When the reaction Ru(C2H5)Cp(CO)2* + O* → Ru(C2H4)Cp(CO)2* + OH* on Ru(0001) precovered with 5.0 O per nm² (simulation cell of 1.59 nm² in the surface plane) is calculated with r2SCAN+rVV10//rev-vdW-DF2 (remark: the same calculation in rev-vdW-DF2 missed its lab check on clean surfaces' barriers), the ΔE‡ from the separately adsorbed reactants is 1.58 eV.